When an O atom (bonded to 1 In, 1 Ga and 1 Zn; 3.43 Å from the defect) at interstitial H (charge -1; as H on metal; nearest metals In at 1.7 Å, In at 2.1 Å, Zn at 2.5 Å, In at 3.2 Å and In at 3.4 Å) in amorphous In-Ga-Zn oxide (In:Ga:Zn = 2:1:1) is calculated with r2SCAN (remark: not checked against measurements; a learned potential made the glass; usually not the lowest form at this charge; includes a lasting rearrangement of the glass; without the cell's charged background, about 0.2 eV higher per unit of positive charge; with the core hole its sign may differ), the O 1s BE shift (initial state only) vs. mean O BE of the defect-free film is -0.42 eV and the O 1s binding energy shift in the initial-state approximation, relative to the same atom without the defect is -0.23 eV. When an O atom (of a hydroxyl; neighbours Zn at 2.08 Å (which has 5 O), In at 2.27 Å (6 O), In at 2.31 Å (4 O); H at 0.976 Å; 0.98 Å from the defect) at interstitial H (charge -1; as a hydroxyl; nearest metals Zn at 2.3 Å, In at 2.4 Å, In at 2.7 Å, In at 2.8 Å and In at 3.0 Å) in amorphous In-Ga-Zn oxide (In:Ga:Zn = 3:1:2) is calculated with r2SCAN (remark: not checked against measurements; a learned potential made the glass; metals trap two of the electrons, and in HSE06 such forms are almost never as stable as charge +1; includes a lasting rearrangement of the glass; without the cell's charged background, about 0.2 eV higher per unit of positive charge; with the core hole its sign may differ), the O 1s BE shift (initial state only) vs. mean O BE of the defect-free film is 1.13 eV and the O 1s binding energy shift in the initial-state approximation, relative to the same atom without the defect is 1.22 eV. We ran r2SCAN on an O atom (bonded to 1 In and 3 Ga; to 2 In and 2 Ga without the defect; 2.12 Å from the defect) at an O vacancy (charge 0; the missing O was bonded to 1 In and 2 Ga; nearest metals In at 1.6 Å, Ga at 1.7 Å, Ga at 2.1 Å, Ga at 3.5 Å and Ga at 3.7 Å) in a-InGaZnO (In:Ga:Zn = 1:2:1) (remark: not checked against measurements; a learned potential made the glass; with the core hole its sign may differ) and found that its O 1s BE shift (initial state only) vs. mean O BE of the defect-free film is 0.03 eV and its O 1s binding energy shift in the initial-state approximation, relative to the same atom without the defect is 0.15 eV. We ran r2SCAN on an O atom (bonded to 1 In and 2 Ga; 2.65 Å from the defect) at interstitial H (charge -1; as H on metal; nearest metals Ga at 1.7 Å, Zn at 1.7 Å, Ga at 3.0 Å, In at 3.3 Å and Ga at 3.4 Å) in InGaZnO4 (amorphous) (remark: not checked against measurements; a learned potential made the glass; the structure isn't a minimum in HSE06; usually not the lowest form at this charge; without the cell's charged background, about 0.2 eV higher per unit of positive charge; with the core hole its sign may differ) and found that its O 1s BE shift (initial state only) vs. mean O BE of the defect-free film is -0.10 eV and its O 1s binding energy shift in the initial-state approximation, relative to the same atom without the defect is -0.20 eV. When an O atom (bonded to 2 In and 2 Zn; 2.99 Å from the defect) at an O vacancy holding two H (charge +2; as one H on metal and a hydroxyl; the missing O was bonded to 2 In and 2 Zn; nearest metals Zn at 2.0 Å, In at 2.1 Å, In at 2.6 Å, Zn at 3.0 Å and Zn at 3.0 Å) in amorphous indium-zinc oxide (1:2 In:Zn) is calculated with r2SCAN (remark: not checked against measurements; a learned potential made the glass; without the cell's charged background, about 0.2 eV higher per unit of positive charge; with the core hole its sign may differ), the O 1s BE shift (initial state only) vs. mean O BE of the defect-free film is 0.37 eV and the O 1s binding energy shift in the initial-state approximation, relative to the same atom without the defect is 0.12 eV. We ran r2SCAN on an O atom (bonded to 2 In, 1 Ga and 1 Zn; 3.68 Å from the defect) at an O vacancy holding one H (charge -1; as H on metal; the missing O was bonded to 3 In and 1 Ga; nearest metals In at 1.6 Å, In at 1.7 Å, In at 2.5 Å, In at 3.3 Å and In at 3.4 Å) in a-InGaZnO (In:Ga:Zn = 4:1:1) (remark: not checked against measurements; a learned potential made the glass; it may ionize in a larger cell; metals trap two of the electrons, and in HSE06 such forms are almost never as stable as charge +1; without the cell's charged background, about 0.2 eV higher per unit of positive charge; with the core hole its sign may differ) and found that its O 1s BE shift (initial state only) vs. mean O BE of the defect-free film is 0.23 eV and its O 1s binding energy shift in the initial-state approximation, relative to the same atom without the defect is 0.14 eV. We ran r2SCAN on an O atom (bonded to 1 In, 1 Ga and 1 Zn; 2.55 Å from the defect) at an O vacancy holding two H (charge +2; as one H on metal and a hydroxyl; the missing O was bonded to 2 Ga and 1 Zn; nearest metals Ga at 1.8 Å, Zn at 1.9 Å, Ga at 2.0 Å, Ga at 3.2 Å and Ga at 3.4 Å) in a-InGaZnO (In:Ga:Zn = 1:1:4) (remark: not checked against measurements; a learned potential made the glass; without the cell's charged background, about 0.2 eV higher per unit of positive charge; with the core hole its sign may differ) and found that its O 1s BE shift (initial state only) vs. mean O BE of the defect-free film is -0.25 eV and its O 1s binding energy shift in the initial-state approximation, relative to the same atom without the defect is 0.18 eV. When an O atom (bonded to 1 In and 3 Zn; 3.33 Å from the defect) at an O vacancy holding one H (charge +1; as H on metal; the missing O was bonded to 4 Zn; nearest metals Zn at 1.7 Å, Zn at 2.0 Å, Zn at 2.4 Å, Zn at 2.6 Å and Zn at 3.4 Å) in amorphous indium-zinc oxide (1:3 In:Zn) is calculated with r2SCAN (remark: not checked against measurements; a learned potential made the glass; includes a lasting rearrangement of the glass; without the cell's charged background, about 0.2 eV higher per unit of positive charge; with the core hole its sign may differ), the O 1s BE shift (initial state only) vs. mean O BE of the defect-free film is 0.29 eV and the O 1s binding energy shift in the initial-state approximation, relative to the same atom without the defect is 0.12 eV. When an O atom (bonded to 3 In; 3.13 Å from the defect) at an O vacancy holding one H (charge -1; as H on metal; the missing O was bonded to 3 In; nearest metals In at 1.5 Å, In at 2.1 Å, In at 2.4 Å, Zn at 2.4 Å and In at 3.6 Å) in amorphous indium-zinc oxide (2:1 In:Zn) is calculated with r2SCAN (remark: not checked against measurements; a learned potential made the glass; it may ionize in a larger cell; metals trap two of the electrons, and in HSE06 such forms are almost never as stable as charge +1; includes a lasting rearrangement of the glass; without the cell's charged background, about 0.2 eV higher per unit of positive charge; with the core hole its sign may differ), the O 1s BE shift (initial state only) vs. mean O BE of the defect-free film is -0.03 eV and the O 1s binding energy shift in the initial-state approximation, relative to the same atom without the defect is 0.37 eV. We ran r2SCAN on an O atom (bonded to 2 Ga and 1 Zn; 3.87 Å from the defect) at interstitial H (charge -1; as a hydroxyl; nearest metals Ga at 2.4 Å, In at 2.7 Å, In at 2.8 Å, Ga at 3.1 Å and Zn at 3.4 Å) in a-InGaZnO (In:Ga:Zn = 1:3:2) (remark: not checked against measurements; a learned potential made the glass; metals trap two of the electrons, and in HSE06 such forms are almost never as stable as charge +1; without the cell's charged background, about 0.2 eV higher per unit of positive charge; with the core hole its sign may differ) and found that its O 1s BE shift (initial state only) vs. mean O BE of the defect-free film is 0.37 eV and its O 1s binding energy shift in the initial-state approximation, relative to the same atom without the defect is -0.18 eV. When an O atom (bonded to 3 In and 1 Ga; 3.48 Å from the defect) at an O vacancy holding one H (charge -1; as H on metal; the missing O was bonded to 3 In and 1 Ga; nearest metals Ga at 1.4 Å, In at 2.0 Å, In at 2.5 Å, In at 3.6 Å and Ga at 3.9 Å) in amorphous In-Ga-Zn oxide (In:Ga:Zn = 3:1:1) is calculated with r2SCAN (remark: not checked against measurements; a learned potential made the glass; metals trap two of the electrons, and in HSE06 such forms are almost never as stable as charge +1; without the cell's charged background, about 0.2 eV higher per unit of positive charge; with the core hole its sign may differ), the O 1s BE shift (initial state only) vs. mean O BE of the defect-free film is 0.35 eV and the O 1s binding energy shift in the initial-state approximation, relative to the same atom without the defect is -0.07 eV. When an O atom (bonded to 2 In and 1 Ga; 3.69 Å from the defect) at interstitial H (charge +1; as a hydroxyl; nearest metals Zn at 2.4 Å, In at 2.6 Å, Ga at 2.6 Å, In at 2.7 Å and In at 2.8 Å) in a-InGaZnO (In:Ga:Zn = 10:1:1) is calculated with r2SCAN (remark: not checked against measurements; a learned potential made the glass; without the cell's charged background, about 0.2 eV higher per unit of positive charge; with the core hole its sign may differ), the O 1s BE shift (initial state only) vs. mean O BE of the defect-free film is 0.07 eV and the O 1s binding energy shift in the initial-state approximation, relative to the same atom without the defect is 0.43 eV.